Simulation summary

crystal, symmetry, system, theory, remark, result
Ca2O4Pt, No. 65, -, MACE-MPA-0 (machine-learned potential), -, lowest Γ-point phonon frequency excluding acoustic modes (imaginary reported as negative) 115.4 1/cm
Ba3SrTa2O9, P-3m1, +2.4% biaxial strain in the (10-10) plane, hybrid DFT (HSE06), -, lowest Γ-point phonon frequency excluding acoustic modes (imaginary reported as negative) -89.58 1/cm
Ac3H3I2ClBr3, Cm, -, PET-OMat-S+D3(BJ) (machine-learned potential), -, lowest Γ-point phonon frequency excluding acoustic modes (imaginary reported as negative) 40.31 1/cm
PdRuTi4, No. 123, "biaxial ε∥ = -2%, (001) plane", DFT (r2SCAN), -, lowest Γ-point phonon frequency excluding acoustic modes (imaginary reported as negative) 104.8 1/cm
alpha-bismuth ferrite, -, "+2% (10-10) biaxial strain, out-of-plane dimension fixed", hybrid DFT (HSE06), -, lowest Γ-point phonon frequency excluding acoustic modes (imaginary reported as negative) 59.40 1/cm
AlBiCdS, No. 160, -, DFT (LDA), -, lowest Γ-point phonon frequency excluding acoustic modes (imaginary reported as negative) 38.77 1/cm
Ba2LaO6Ru, No. 2, 4 GPa, DFT-PBEsol, not the ground state, lowest Γ-point phonon frequency excluding acoustic modes (imaginary reported as negative) 59.81 1/cm
delta-AuSn, P63/mmc, +2% uniaxial strain along [1-100], HISS, -, lowest Γ-point phonon frequency excluding acoustic modes (imaginary reported as negative) 50.50 1/cm
rhombohedral Al4C3, R-3m, -1.5% uniaxial strain along [1-100], DFT-PBEsol, -, "lowest Γ-point phonon frequency excluding acoustic modes (imaginary reported as negative) 165.5 1/cm; direction-averaged lattice contribution to the thermal conductivity at 300 K 26.78 W/m·K; κL (⊥ c, 300 K) 28.12 W/m·K; lattice thermal conductivity in the c direction at 300 K 24.11 W/m·K; lattice thermal conductivity (κxx + κyy + κzz)/3 at 300 K with one isotope per element 26.83 W/m·K"
CdI2-type silicon disulfide, -, "biaxial ε∥ = -1.5%, (0001) plane", BEEF-vdW, -, lowest Γ-point phonon frequency excluding acoustic modes (imaginary reported as negative) 229.2 1/cm
AgTlSe2, R-3m, "+2.4% biaxial strain in the (11-20) plane, other dimensions held", DFT (r2SCAN), -, lowest Γ-point phonon frequency excluding acoustic modes (imaginary reported as negative) -30.49 1/cm
BaFNiP, No. 129, -, hybrid DFT (HSE06), -, lowest Γ-point phonon frequency excluding acoustic modes (imaginary reported as negative) -79.45 1/cm
Ca6GaInO2, No. 225, -, DFT-PBEsol, -, lowest Γ-point phonon frequency excluding acoustic modes (imaginary reported as negative) 39.18 1/cm
Cu4GeS6Sn, No. 8, "+3% (100) biaxial strain, out-of-plane dimension fixed", PET-OMat-S (machine-learned potential), -, lowest Γ-point phonon frequency excluding acoustic modes (imaginary reported as negative) 52.44 1/cm
B2CS, No. 122, -, MACE-MPA-0 (machine-learned potential), -, lowest Γ-point phonon frequency excluding acoustic modes (imaginary reported as negative) 313.9 1/cm
Na2O (sodium oxide), No. 136, -, DFT (LDA), -, lowest Γ-point phonon frequency excluding acoustic modes (imaginary reported as negative) 55.42 1/cm